crystal; space group; case; theory; remark; result
SnPtZr; F-43m; -; r2SCAN+rVV10; -; net magnetic moment μ 0.00 μB per atom
ErRbO2; R-3m; -; r²SCAN; -; "volumetric mass density 7.12 g cm⁻³; formation energy with respect to competing phases -108 meV atom⁻¹"
BiCaO2Cl; P2_1/m; -; HSE; -; calculated VBM–CBM gap 4.55 eV
Mo2BaN4; P6_322; wavelength: 555, thickness: 200; PBEsol, for the best-conducting or the mean polarisation; above a zero of ε1 at 0.28 eV that is too damped to count; ħω_p of the lowest plasmon (most conductive polarisation or polarisation average) 11.70 eV
Lu2CaTe2Br4; C2/m; -; r2SCAN+rVV10, averaged at 300 K; -; average effective mass of holes 0.64 m_0
LiPdZnIn; F-43m; -; r²SCAN; -; "electrical resistivity due to phonon scattering at 300 K in the direction of highest conductivity, calculated with r²SCAN 6.99 micro-ohm cm; ρ_max/ρ_min over crystal directions in r2SCAN 1; Ziman resistivity ρ_e-ph at T = 77 K (r²SCAN) 1.37 micro-ohm cm; phonon-limited temperature coefficient of resistivity α (r2SCAN, 300 K) 0.353 % per K; Drude relaxation time at 300 K (r2SCAN) 10.3 fs; ħω_p (r²SCAN) 8.23 eV"
Cs5Ag3Cl4; P-3m1; -; r²SCAN; -; "minimum plasma frequency over polarization directions 0.00 eV; solar absorptance of a flat surface 60 %; plasmonic figure of merit −ε′/ε″ at 633 nm 0.08; optical reflectance for 633 nm light 41 %; T_vis (daylight, 10 nm thick film) 94 %"
Ir2Ba3B2; I4/mcm; -; r²SCAN; -; formation enthalpy -0.32 eV atom⁻¹
CoThBN; P4/nmm; -; anisotropic Eliashberg theory in PBEsol; -; T_c obtained by solving the anisotropic Eliashberg equations 0.0 K
Cu3K3As2; R-3m; -; r2SCAN+rVV10; -; calculated minimum vertical gap between the valence and conduction bands 1.36 eV
zirconium nitride iodide; C2/c; -; r2SCAN+D4; -; formation enthalpy -1.68 eV atom⁻¹
KGaF3; P-31m; -; r²SCAN; -; formation enthalpy -2.77 eV atom⁻¹